1. ZnSiO3 in Pnma, no. 62: rigid-ion Morse (force field) softest optical mode frequency at q = 0 (negative if unstable) 105.5 1/cm